First-principles data

Within r2SCAN, CsCaCuH4 (P21/m) is found to have an electron DOS effective mass of 0.97 m0, a NC (300 K) of 2.4e+19 cm⁻³, an energy distance from the lowest conduction band to the next of 0.65 eV, a hole effective mass mp* of 2.1 m0, a mdh* of 3.8 m0 and an effective density of states in the valence band at 300 K of 1.9e+20 cm⁻³.
Within r2SCAN, NbO8P2Sr (#12) is found to have an electron DOS effective mass of 4.7 m0, a NC (300 K) of 2.5e+20 cm⁻³, a gap to the next-higher conduction band in the same spin channel of 0.15 eV, a hole effective mass mp* of 17 m0, a mdh* of 16 m0 and an effective density of states in the valence band at 300 K of 1.6e+21 cm⁻³.
As9Ba11In (#45) was studied in r2SCAN+rVV10, where its electron DOS effective mass equals 3.2 m0, its NC (300 K) equals 1.4e+20 cm⁻³, its energy distance from the lowest conduction band to the next equals 0.00 eV, its hole effective mass mp* equals 0.58 m0, its mdh* equals 0.56 m0 and its effective density of states in the valence band at 300 K equals 1.1e+19 cm⁻³.
La3S8Tl3U (#166) was studied in r2SCAN+rVV10, where its electron DOS effective mass equals 11 m0, its NC (300 K) equals 9.1e+20 cm⁻³, its gap to the next-higher conduction band in the same spin channel equals 0.17 eV, its hole effective mass mp* equals 9.9 m0, its mdh* equals 5.1 m0 and its effective density of states in the valence band at 300 K equals 2.9e+20 cm⁻³.
Cs3Ba2PuO6 (C2/m) was studied in r2SCAN, where its electron DOS effective mass equals 24 m0, its NC (300 K) equals 3e+21 cm⁻³, its gap to the next-higher conduction band in the same spin channel equals 0.39 eV, its hole effective mass mp* equals 14 m0, its mdh* equals 15 m0 and its effective density of states in the valence band at 300 K equals 1.4e+21 cm⁻³.
Within r2SCAN, As26Ga27N (#216) is found to have an electron DOS effective mass of 0.048 m0, a NC (300 K) of 2.6e+17 cm⁻³, an energy distance from the lowest conduction band to the next of 1.17 eV, a hole effective mass mp* of 0.38 m0, a mdh* of 1.3 m0 and an effective density of states in the valence band at 300 K of 3.6e+19 cm⁻³.
Within r2SCAN+rVV10, C8H7ClO2 (P21/c) is found to have an electron DOS effective mass of 6.7 m0, a NC (300 K) of 4.3e+20 cm⁻³, an energy distance from the lowest conduction band to the next of 0.00 eV, a hole effective mass mp* of 9.9 m0, a mdh* of 7.5 m0 and an effective density of states in the valence band at 300 K of 5.2e+20 cm⁻³.
Within r2SCAN+U, cobalt metastannate (#148) is found to have an electron DOS effective mass of 0.29 m0, a NC (300 K) of 3.8e+18 cm⁻³, a gap to the next-higher conduction band in the same spin channel of 1.43 eV, a hole effective mass mp* of 19 m0, a mdh* of 20 m0 and an effective density of states in the valence band at 300 K of 2.2e+21 cm⁻³.
FeH6MgRb2 (#164) was studied in r2SCAN, where its electron DOS effective mass equals 3.8 m0, its NC (300 K) equals 1.9e+20 cm⁻³, its energy distance from the lowest conduction band to the next equals 0.06 eV, its hole effective mass mp* equals 31 m0, its mdh* equals 34 m0 and its effective density of states in the valence band at 300 K equals 5.1e+21 cm⁻³.
RbVO2(IO3)2 (P-1) was studied in r2SCAN, where its electron DOS effective mass equals 7.6 m0, its NC (300 K) equals 5.3e+20 cm⁻³, its energy distance from the lowest conduction band to the next equals 0.02 eV, its hole effective mass mp* equals 15 m0, its mdh* equals 15 m0 and its effective density of states in the valence band at 300 K equals 1.5e+21 cm⁻³.
Within r2SCAN+U, Cl4CrLi2 (#12) is found to have an electron DOS effective mass of 4.7 m0, a NC (300 K) of 2.6e+20 cm⁻³, a gap to the next-higher conduction band in the same spin channel of 2.06 eV, a hole effective mass mp* of 7.2 m0, a mdh* of 6.6 m0 and an effective density of states in the valence band at 300 K of 4.3e+20 cm⁻³.
Within r2SCAN, Cs3Ge4Na (#63) is found to have an electron DOS effective mass of 0.44 m0, a NC (300 K) of 7.4e+18 cm⁻³, an energy distance from the lowest conduction band to the next of 0.60 eV, a hole effective mass mp* of 2.2 m0, a mdh* of 5.9 m0 and an effective density of states in the valence band at 300 K of 3.6e+20 cm⁻³.
Within r2SCAN, FH4KO4 (#61) is found to have an electron DOS effective mass of 3.3 m0, a NC (300 K) of 1.5e+20 cm⁻³, an energy distance from the lowest conduction band to the next of 0.00 eV, a hole effective mass mp* of 35 m0, a mdh* of 22 m0 and an effective density of states in the valence band at 300 K of 2.6e+21 cm⁻³.
silica (#15) was studied in r2SCAN, where its electron DOS effective mass equals 0.62 m0, its NC (300 K) equals 1.2e+19 cm⁻³, its energy distance from the lowest conduction band to the next equals 2.89 eV, its hole effective mass mp* equals 6.4 m0, its mdh* equals 14 m0 and its effective density of states in the valence band at 300 K equals 1.3e+21 cm⁻³.
Within r2SCAN, Cr2NaO8Pa (#119) is found to have an electron DOS effective mass of 17 m0, a NC (300 K) of 1.7e+21 cm⁻³, a gap to the next-higher conduction band in the same spin channel of 0.00 eV, a hole effective mass mp* of 16 m0, a mdh* of 13 m0 and an effective density of states in the valence band at 300 K of 1.2e+21 cm⁻³.
Within r2SCAN, La3O7Ta (#65) is found to have an electron DOS effective mass of 3.4 m0, a NC (300 K) of 1.6e+20 cm⁻³, an energy distance from the lowest conduction band to the next of 0.10 eV, a hole effective mass mp* of 1.9 m0, a mdh* of 5.8 m0 and an effective density of states in the valence band at 300 K of 3.5e+20 cm⁻³.
C4H10AuO2PSe2 (#45) was studied in r2SCAN+rVV10, where its electron DOS effective mass equals 5.3 m0, its NC (300 K) equals 3.1e+20 cm⁻³, its energy distance from the lowest conduction band to the next equals 0.02 eV, its hole effective mass mp* equals 0.59 m0, its mdh* equals 2.3 m0 and its effective density of states in the valence band at 300 K equals 8.8e+19 cm⁻³.
RbAlTiO4 (Pna21) was studied in r2SCAN, where its electron DOS effective mass equals 3.3 m0, its NC (300 K) equals 1.5e+20 cm⁻³, its energy distance from the lowest conduction band to the next equals 0.00 eV, its hole effective mass mp* equals 7.4 m0, its mdh* equals 11 m0 and its effective density of states in the valence band at 300 K equals 8.9e+20 cm⁻³.
Within r2SCAN, lead metagermanate (#148) is found to have an electron DOS effective mass of 0.95 m0, a NC (300 K) of 2.3e+19 cm⁻³, an energy distance from the lowest conduction band to the next of 0.62 eV, a hole effective mass mp* of 2.8 m0, a mdh* of 3.5 m0 and an effective density of states in the valence band at 300 K of 1.6e+20 cm⁻³.
Within r2SCAN, RaAuF6 (P-1) is found to have an electron DOS effective mass of 21 m0, a NC (300 K) of 2.5e+21 cm⁻³, a gap to the next-higher conduction band in the same spin channel of 0.00 eV, a hole effective mass mp* of 44 m0, a mdh* of 23 m0 and an effective density of states in the valence band at 300 K of 2.7e+21 cm⁻³.
Within r2SCAN, N3PaTh (#62) is found to have an electron DOS effective mass of 12 m0, a NC (300 K) of 1e+21 cm⁻³, an energy distance from the lowest conduction band to the next of 0.00 eV, a hole effective mass mp* of 1.1 m0, a mdh* of 2.4 m0 and an effective density of states in the valence band at 300 K of 9.4e+19 cm⁻³.
NaO4Os (#88) was studied in r2SCAN, where its electron DOS effective mass equals 3.9 m0, its NC (300 K) equals 2e+20 cm⁻³, its gap to the next-higher conduction band in the same spin channel equals 0.30 eV, its hole effective mass mp* equals 7.7 m0, its mdh* equals 11 m0 and its effective density of states in the valence band at 300 K equals 8.9e+20 cm⁻³.
Within r2SCAN, magnesium sulfide (#136) is found to have an electron DOS effective mass of 0.30 m0, a NC (300 K) of 4e+18 cm⁻³, an energy distance from the lowest conduction band to the next of 1.10 eV, a hole effective mass mp* of 1.7 m0, a mdh* of 2.8 m0 and an effective density of states in the valence band at 300 K of 1.2e+20 cm⁻³.
Within r2SCAN+rVV10, Ba2HfSe4 (#139) is found to have an electron DOS effective mass of 0.82 m0, a NC (300 K) of 1.9e+19 cm⁻³, an energy distance from the lowest conduction band to the next of 0.87 eV, a hole effective mass mp* of 0.82 m0, a mdh* of 1.9 m0 and an effective density of states in the valence band at 300 K of 6.6e+19 cm⁻³.